Simulation summary

| Compound | Case | Method | Electronic permittivity |
|---|---|---|---|
| malayaite (CaSnSiO₅) | structure relaxed with r2SCAN+rVV10 | r²SCAN | 3.22 |